Simulation summary

amorphous In-Ga-Zn oxide (In:Ga:Zn = 3:1:2), Ga atom (bonded to 4 O at 1.82 to 1.93 Å), defect-free, quenched sample 2; LAK on r²SCAN geometries (remark: such values missed their lab check; a learned potential made the glass); nuclear quadrupole coupling constant C_Q of ⁷¹Ga 21.5 MHz
amorphous SiO2 with 4.1 OH/nm², band of the torsion of CH3 bonded to C (mixed with the skeletal bend at Hf bonded to three N and O; 2 modes per cell) at the reacting site after the step O-H* + Hf(NEtMe)4 → O-Hf(NEtMe)3* + HNEtMe, 1.5 nm² surface cell; r²SCAN+rVV10 (remark: such values missed their lab check in r2SCAN+rVV10; one small patch, and a learned potential made the glass; the product may have lower forms; less sure, as it couples to atoms that were held); harmonic frequency ω of the band's lowest-frequency mode 303 1/cm; highest harmonic frequency in the band 331 1/cm
InGaZnO4 (amorphous, low density, 5.24 g/cm³), O atom (bonded to 3 In; 2.96 Å from the defect) at an O vacancy holding one H (charge -1; as H on metal; the missing O was bonded to 1 In and 2 Zn; nearest metals In at 1.7 Å, Zn at 1.8 Å, Zn at 1.9 Å, Zn at 2.5 Å and Zn at 3.2 Å); DFT-r2SCAN (remark: such values missed their lab check; a learned potential made the glass; metals trap two of the electrons, and in HSE06 such forms are almost never as stable as charge +1); ¹⁷O quadrupolar coupling constant C_Q 4.97 MHz; EFG tensor asymmetry 0.80
clean copper (110) surface, reaction BuSH → SH* + C4H9* (BuSH = butanethiol), surface cell area 1.08 nm²; RPBE//r²SCAN+rVV10 (remark: not checked against measurements); reaction energy with the products still adsorbed, referenced to the separated reactants -0.34 eV
Sn(NMe2)4 adsorbed on Si(100)-(2×1), with one Cl on each dimer atom, coverage 0.85 per nm², reacted: split into SnC4H12N2Cl2 (with Cl2 from the surface, unbound) and 2 × C2H6N (on Si), 2 Sn-N bonds opened; RPBE-D3//r²SCAN+rVV10 (remark: not checked against measurements; other products may be lower); E_ads for reactive adsorption from the gas phase (negative if exothermic) -0.14 eV
SiF4 on clean monoclinic HfO2(-111), coverage 0.76 per nm², reacted: split into SiF3 (on Hf and O) and F (on Hf), 1 Si-F bond opened; r²SCAN+rVV10 (remark: not checked against measurements; other products may be lower); E_ads for reactive adsorption from the gas phase (negative if exothermic) -2.41 eV
polar o-HfO2 (Pca21) with 12.5% Al on the cation sublattice in adjacent-site clusters and 3.12% compensating vacancies on the O sublattice, fully relaxed (zero stress), Hf28Al4O62 supercell, single ferroelectric domain, Voigt axes 1 ∥ long lattice vector and 3 ∥ P counted from fluorite; r²SCAN+rVV10 (remark: not checked against measurements); elastic modulus C11 323 GPa; elastic modulus C22 377 GPa; elastic modulus C33 373 GPa; elastic modulus C23 126 GPa; elastic modulus C13 93 GPa; elastic modulus C12 132 GPa
gaseous TiOI, name: iodooxotitanium; B2GP-PLYP-D3(BJ)//ωB97X-D3(BJ) (remark: not checked against measurements; probably a little low, as the bonds to iodine come out too short); E(neutral) − E(anion) at the anion's equilibrium geometry 1.56 eV
H-terminated 4H-SiC(0001) (one H per surface Si atom), reaction Si-H* + Hf(NMe2)4 → Si-Hf(NMe2)3* + HNMe2 (Hf(NMe2)4 = tetrakis(dimethylamido)hafnium), A = 0.98 nm², P = 10 Pa; transition-state theory on optB88-vdW//r²SCAN+rVV10 (remark: r2SCAN+rVV10 missed its lab check on sticking probabilities; from a constrained structure, not a true saddle; on the hexagonally stacked one of this polytype's two terraces; with estimated vibrations); lg(r_net / s⁻¹) per site, competing pathways excluded, T = 150 °C -8.2; lg(r_net / s⁻¹) per site, competing pathways excluded, T = 250 °C -7.7; lg(r_net / s⁻¹) per site, competing pathways excluded, T = 350 °C -7.3; lg(r_net / s⁻¹) per site, competing pathways excluded, T = 450 °C -7.0
the gas-phase ion-pair formation e⁻ + InMe2(SiH3) → InMe2⁺ + SiH3⁻ + e⁻; B2GP-PLYP-D3(BJ)//ωB97X-D3(BJ) (remark: not checked against measurements); thermodynamic threshold (T = 0 K) 7.19 eV
Au_6 on monolayer h-BN, minimum-energy configuration found, non-reacted with the surface; HSE06+D3(BJ)//r²SCAN+rVV10 (remark: the same calculation in r2SCAN+rVV10 missed its lab check); binding energy per atom relative to isolated adatoms (positive = bound) 1.77 eV; cluster binding energy per atom with respect to atoms in vacuum (> 0 if bound) 2.09 eV; E_frag (4 + 2 atoms, fragments adsorbed) 2.20 eV
titanium nitride [Fm-3m, cubic], Al randomly substituted for Ti, 12% of Ti sites, equivalent to 5.8 per 100 total lattice sites, no thermal vibrations, isotropic average; r²SCAN + Kubo-Greenwood on PBEsol geometries (remark: not checked against measurements); ρ_0 26.8 micro-ohm cm; residual resistivity per unit defect concentration 4.6 μΩ cm per % of sites